DFT results

1. AlCp adsorbed on Al-terminated Al3Ti(110): r2SCAN+rVV10//rev-vdW-DF2 (remark: the same calculation in rev-vdW-DF2 missed its lab check on binding energies) adsorption free energy in the harmonic approximation at 200 °C and 10 Pa -1.10 eV, adsorption free energy in the harmonic approximation at 300 °C and 10 Pa -0.86 eV, adsorption free energy in the harmonic approximation at 400 °C and 10 Pa -0.62 eV